{"formula": "the reaction AlCl3* + NiCl2* → AlCl4* + NiCl* on Al-terminated NiAl(100)", "xc": "rev-vdW-DF2", "remark": "this method puts whole depositions too far uphill", "reaction energy (each species adsorbed separately) [eV]": 0.25}